Compound, Space group, Method, Result
Se7 Ta4 Te1, P3m1, HSE06+D3(BJ), computed energy band gap 0.00 eV
SrCa2Al, P4/mmm, HSE06 hybrid DFT, C13 15.35 GPa; C33 31.11 GPa; C44 17.37 GPa; ν_H 0.217; v_L (polycrystal) 4.299 km/s; polycrystalline shear wave velocity 2.584 km/s
Ba1 O2 Y2, I4/mmm, DFT (PBEsol), "C33 52.11 GPa; C44 7.49 GPa; direction-averaged ω_p 1.770 eV; basal-plane Drude plasma energy ħω_p 1.945 eV; unscreened plasma frequency along c 1.353 eV; product of resistivity and electron mean free path, averaged over directions 36.68 10⁻¹⁶ Ω m²"
Os2O5, C2/m, HSE06 hybrid DFT, computed energy band gap 0.00 eV
Al1 In1 N2, Pmc2_1, r2SCAN meta-GGA, maximum first-shell bond length around indium 2.187 angstrom
Sn3Ge8Pb, P3m1, r2SCAN meta-GGA, formation energy 0.11 eV atom⁻¹
As4 Cd1 Sn2 Zn1, I-4, DFT (PBEsol), Hill-averaged shear modulus G_H 27.59 GPa; E_Hill 71.40 GPa; C11 81.12 GPa; C12 45.88 GPa; C13 45.83 GPa; C33 82.63 GPa
Hf1 Si6 Ti2, C222, DFT (PBEsol), intrinsic resistivity at 300 K 15.2 μΩ cm
As3 Au4 Ca4 P1, Cm, PET-OMat-S+D3(BJ) (machine-learned potential), formation energy -0.88 eV atom⁻¹
Ba4 Se1 Te3, Pm-3m, r2SCAN+D3(BJ), volume 41.6 Å3/atom
Al1 Ga2 La3 Mg3 Si3, C2, PET-OMat-S (machine-learned potential), incompressibility 56 GPa
Mg1 Sn1 Zr2, I4/mmm, r2SCAN-L, formation energy -0.33 eV atom⁻¹